First-principles data

We ran r2SCAN on a neutral aluminum monovacancy in Al6Ge5 (space group R-3c) (Al-rich) and found that its formation enthalpy is 1.53 eV. When a neutral oxygen monovacancy in Ag2GeO3 (silver metagermanate) (space group P2_12_12_1) (O-rich) is calculated with r2SCAN, the formation enthalpy is 2.12 eV. We ran r²SCAN+rVV10 on a neutral Se vacancy in In2Se5 (space group C2/m) (Se-rich) and found that its formation enthalpy is 1.12 eV. We ran r2SCAN on a neutral N vacancy in Mo3Zn2N (space group P4132) (N-rich) and found that its formation enthalpy is 1.61 eV. We ran r2SCAN on a neutral Bi vacancy in LiBiO3 (space group Pccn) (Bi-rich) and found that its formation enthalpy is 7.84 eV. When a neutral S vacancy in Mg2HgZnS4 (space group I-42m) (S-rich) is calculated with r2SCAN, the formation enthalpy is 2.68 eV. We ran r2SCAN on a neutral C vacancy in Zr2NbC3 (space group Pnma) (C-rich) and found that its formation enthalpy is 0.36 eV. When a neutral oxygen monovacancy in Y6NbO12 (space group R-3) (O-rich) is calculated with r2SCAN, the formation enthalpy is -0.04 eV. We ran r2SCAN on a neutral N vacancy in Ti4AlSiN2 (space group P-6m2) (N-rich) and found that its formation enthalpy is 4.63 eV. When a neutral aluminum monovacancy in NaAg8Al4 (space group I4/mmm) (Al-rich) is calculated with r2SCAN, the formation enthalpy is 1.09 eV. When a neutral zirconium monovacancy in ZrGeSb (space group P4/nmm) (Zr-rich) is calculated with PBEsol, the formation enthalpy is 4.10 eV. We ran r2SCAN on a neutral oxygen monovacancy in LiAsO3 (lithium metaarsenate) (space group R3c) (O-rich) and found that its formation enthalpy is 3.09 eV.